Calculated properties

Formula & Space group & System & Method & Remark & Calculated energy gap [eV] & expt. \\
\hline
KYPo2 & P63/mmc, #194 & - & hybrid DFT (HSE06) & - & 1.76 & - \\
SnTeH2 & R-3m, #166 & - & hybrid DFT (HSE06) & - & 0.00 & - \\
ordered Si0.5Ge0.5 & Pmma, #51 & - & DFT (r2SCAN) & - & 0.57 & Si0.5Ge0.5 (alloy, amorphous): optical gap 1.43 eV (film, hydrogenated a-Si,Ge:H, about 50 at.% Ge, magnetron sputtered, Tauc plot) \\
ordered GaP0.25As0.25Sb0.5 & R3m, #160 & at p = 6 GPa & hybrid DFT (HSE06) & doubtful & 0.32 & - \\
Pb3GeS4 & Amm2, #38 & - & TPSS & - & 1.07 & - \\
Y3Zn2Si & P4/mmm, #123 & using the Y3Zn2Ga cell parameters & r2SCAN+SOC & - & 0.00 & - \\
ordered K0.25Rb0.75ClF & Amm2, #38 & under +3.6% shear between [001] and [100] & hybrid DFT (HSE06) & - & 4.71 & - \\
CaMnF6 & R-3, #148 & under uniaxial strain of -3% in the [0001] direction & hybrid DFT (HSE06) & - & 5.64 & - \\
Nb2TaRh & P4/mmm, #123 & - & hybrid DFT (HSE06) & - & 0.00 & - \\
CdAg2ZrS4 & I-4, #82 & using the CdAg2TiS4 cell parameters & hybrid DFT (HSE06) & - & 2.63 & - \\
Ti2Pt2InSb & I-42d, #122 & - & B1WC & - & 1.60 & - \\
CdIn2SiAs2P2 & Fmm2, #42 & - & hybrid DFT (HSE06) & - & 1.47 & - \\
Pt3Te2 & R32 & - & LDA (VWN) & - & 0.00 & - \\
Hf2Nb2Al3 & P6/mmm, #191 & using the Hf2Zr2Al3 cell parameters & HISS & - & 0.00 & - \\
LaYCu2S4 & P-3m1, #164 & - & optB88-vdW & - & 1.85 & - \\
ordered Mg0.75Zn0.25O & Cmmm, #65 & biaxially strained by +1.2% in the (001) plane & SCAN0 & - & 6.32 & - \\
ordered Ge0.625Si0.375 & R3m, #160 & under uniaxial strain of +1.2% in the [11-20] direction & optB86b-vdW & - & 0.44 & - \\
L10 MnRh & P4/mmm, #123 & - & HSE12 & - & 0.00 & - \\
VRh2Sn & I4/mmm & - & PBEsol+DMFT & - & 0.00 & - \\
CsAgOsO4 & I-4 & - & DFT (LDA) & - & 0.53 & - \\
VAu3 & P4/mmm, #123 & - & mBEEF & not the ground state; doubtful & 0.00 & - \\
ordered Hg0.4Cd0.6S0.4Te0.6 & Imm2, #44 & using the Hg2Zn3S2Te3 cell parameters & hybrid DFT (HSE06) & - & 0.80 & - \\
LaZrBiO6 & P312, #149 & using the LaZrSbO6 cell parameters & DFT (LDA) & - & 2.14 & - \\
NaAgPbSnCl6 & R3, #146 & - & hybrid DFT (HSE06) & - & 4.06 & - \\
LiScAlBiO6 & R3 & - & DFT (LDA) & - & 1.34 & - \\
rock-salt strontium monoxide & - & biaxially strained by -1.6% in the (001) plane & DD-r2SCANH & - & 6.03 & unstrained SrO (Fm-3m): band gap 5.8 eV \\
Ti2Ni3Pd3 & C222, #21 & - & DFT-PBEsol & doubtful: it relaxed to a cell whose proportions differ from the given one's by over 8% & 0.00 & - \\
caesium hydride & P63/mmc, #194 & - & DFT (LDA) & - & 1.79 & CsH (Fm-3m): band gap 4.4 eV (at zero pressure) \\
V2Cu & Fmmm & on the lattice of V2Pd & hybrid DFT (HSE06) & - & 0.00 & - \\
BaMg2O3 & Immm & - & DFT (LDA) & - & 3.10 & - \\
Ca2PbSnO6 & P21/c, #14 & - & r2SCANh & - & 2.79 & - \\
ordered Hf0.5Ti0.5V2 & F-43m, #216 & - & HISS+SOC & - & 0.00 & - \\